First-principles data

Within r²SCAN with semicore states, an O atom (bonded to 2 Ga and 1 Zn at 1.84 to 1.98 Å) in reduced-density amorphous InGaZnO4 (ρ = 5.53 g cm⁻³) (defect-free, melt-quenched sample 4) (remark: such values missed their lab check; a learned potential made the glass) is found to have a nuclear quadrupole coupling constant C_Q of ¹⁷O of 4.93 MHz.